Calculated properties

| formula | space group | system | theory | ideal shear strength (ISS) [GPa] | shear strain at peak stress [%] |
|---|---|---|---|---|---|
| GaAlAsP | R3m | plane: (0 0 1), along: 1 0 0 | r2SCAN meta-GGA | 7.6 | 30 |